Calculated properties

| crystal | symmetry | system | functional | remark | magnetic moment per atom [μ_B/atom] | measured |
|---|---|---|---|---|---|---|
| Fe$_4$Co$_3$Ni | Pmm2, no. 25 | - | WC | - | 1.8 | - |
| Mn2GaAlGe2 | P4mm | -2.4% biaxial strain in the (110) plane | LDA (VWN) | - | 0.5 | - |
| ZnFeNiO$_4$ | Imma, no. 74 | under biaxial strain of +1% in the (100) plane | GGA-PBE | - | 0.0 | - |
| Cd$_5$MnSe$_2$Te$_4$ | Cm, no. 8 | - | GGA-PBE | - | 0.4 | - |
| PdCo | R-3m | -2.25% biaxial strain in the (0001) plane, other dimensions held | GGA-PBEsol | not the ground state | 0.0 | unstrained PdCo (phase not stated): saturation moment per atom = 1.16 μB |
| MnFeNi$_2$ | Pmmm, no. 47 | under biaxial strain of -1% in the (100) plane | RPBE | - | 1.9 | - |
| NaVAs2O7 | C2 | - | r²SCAN | - | 0.2 | - |
| LuVHg | Fmm2, no. 42 | - | HSE06 | - | 0.0 | - |
| Cs$_2$Li$_2$CrO$_4$ | P$\bar{1}$, no. 2 | - | PBE+U | - | 0.2 | - |
| NiO | - | sheet | rSCAN | - | 0.6 | - |
| karelianite (V$_2$O$_3$) | - | at 15 GPa | LDA | - | 0.4 | - |
| Zr$_{10}$V$_3$Si | P6$_3$/mmc, no. 194 | - | GGA-PBE | - | 0.0 | - |
| PdFePt3Ni3 | P-4m2 | - | RPBE | - | 0.8 | - |
| NaMnSi$_2$O$_6$ | C2/c, no. 15 | - | PBE+U | - | 0.4 | - |
| Mn$_2$AlB$_2$ MAB phase | - | - | r²SCAN | - | 0.2 | - |
| CrBr2 | C2/m | at 6 GPa | LDA (VWN) | not the ground state | 1.3 | - |